formula; system; functional; remark; dissociation energy to interstitial H 7.0 Å inside the 4H-SiC, Fermi level at the top of the 4H-SiC valence band [eV]; energy to release H into an interstitial site 7.0 Å into 4H-SiC, Fermi level mid-gap in 4H-SiC [eV]; E_b (positive = bound) vs. H_i at 7.0 Å depth in 4H-SiC, E_F = E_CBM of 4H-SiC [eV]
Al_Si–H complex near the interface between SiO2 and the polar faces of 4H-SiC; d = 3.2 Å into 4H-SiC, interface 1: SiO2/Si-face 4H-SiC(0001); r2SCAN meta-GGA; "one site in one model; not checked against measurements"; 1.39; 1.39; -1.02